Computed values

Q: What does HSE06 hybrid DFT give for Cu3Ni4Co (P1)?
A: The net magnetization is 0.7 μB/atom.

Task: estimate the DFT (PBEsol) result for S incorporated on the As sublattice (S_As) in In5N2PAs2 (Cm) (1 in every 6 substituted).
Answer: substitutional energy -0.8 eV

Q: What does WC give for Cu incorporated on the Ge sublattice (Cu_Ge) in scheelite HfGeO4 (1 in every 4 substituted)?
A: The total magnetic moment per cell is 1 μB and the maximum local spin moment is 0.296 μB.

Task: estimate the HSE12s result for a neutral S vacancy (site 4 of 5) in a sheet of W3Mo2S10 (30-atom cell).
Answer: electron affinity (EA) 4.6 eV

Q: What does HSE06 hybrid DFT give for the (100) surface of Zn3Ni4Ge (I4/mmm) (3.8 Å thick layer)?
A: The theoretical band-gap energy is 0.0 eV.

Q: What does revPBE0 give for W2AgErO8 (C2/m)?
A: The theoretical gap between the highest occupied and lowest unoccupied levels is 5.211 eV and the maximum local spin moment is 2.958 μB.

Task: estimate the r2SCAN meta-GGA result for Cd incorporated on the Al sublattice (Cd_Al) (site 2 of 3) in ordered In0.4Al0.6P (Cm) (1 in every 9 substituted).
Answer: cell length a 13.29 angstrom, unit-cell parameter b 4.004 angstrom, c 9.793 angstrom, average distance from the impurity site to the 4 nearest atoms 2.546 angstrom and per-atom volume change ΔV/V_0 1.365 %

Q: What does r2SCAN meta-GGA give for the (100) surface of PtCu3 (I4/mmm) (5.6 Å film)?
A: The surface formation energy is 1.9 J m-2.

Q: What does DFT (PBEsol) give for CoZr3Ge2 (Pnma)?
A: The Debye temperature derived from elastic moduli is 387.3 K.

Task: estimate the HSE06 hybrid DFT result for KGaPo2 (I4/mcm).
Answer: theoretical widest DOS gap near the Fermi level E_F 1.042 eV and theoretical gap between the highest occupied and lowest unoccupied levels 1.042 eV

Task: estimate the optPBE-vdW result for the (100) surface of Co2CaAs2 (P4/nmm) (6.1 Å thick layer).
Answer: E_vac − E_F 4.1 eV

Q: What does r2SCAN meta-GGA give for double perovskite RuLa2LiO6 (remark: not the ground state)?
A: The theoretical widest DOS gap near the Fermi level E_F is 1.000 eV and the theoretical gap between the highest occupied and lowest unoccupied levels is 1.000 eV.

Task: estimate the HSE12s result for a neutral Au-on-Ag antisite in Mg2Au4AgZn (P4/mmm) (32-atom cell).
Answer: density of states N(E) averaged over approximately E_F ± 0.4 eV 0.239 states/eV per atom

Task: estimate the r2SCAN meta-GGA result for a neutral Zn antisite on the Mg site (Zn_Mg) in ZnCdMgO3 (P6_3mc) (periodic cell with 48 atoms).
Answer: mean outward NN displacement Δr around the defect 0.009 angstrom and largest atomic shift in the host crystal 0.012 angstrom

Task: estimate the rVV10 result for ordered MoSe0.5Te1.5 (P2/m).
Answer: CBM effective mass 0.59 m_0

Task: estimate the BEEF-vdW result for the (010) surface of Fe2CoSe4 (C2/m) (6.9 Å thick layer).
Answer: density of states N(E) averaged over approximately E_F ± 0.2 eV 0.694 states/eV per atom, spin polarisation of the electronic states near the Fermi level -10.83 % and maximum local spin moment 1.830 μB